the aqueous H3PO4 etch reaction that breaks the Ga-O bond of [Ga(OH)3-OSi(OH)3]⁻ (Ga-silicate model cluster) (3 further explicit waters, etchant at 1 mol/L, a path on which the metal first binds the new group) was studied in r2SCAN-D4/SMD//B3LYP-D4 (remark: this method missed its lab check; includes the metal's uptake of water; the metal may hold too few waters; forms with a further bridge, which can be much lower, were left out), where its Gibbs free energy of the first intermediate (bond intact, new non-water ligand on the metal) relative to the separated reactants at 25 °C equals -55.2 kJ mol⁻¹ and its G_rel of the product complex (25 °C, reference: infinitely separated reactants) equals -42.0 kJ mol⁻¹.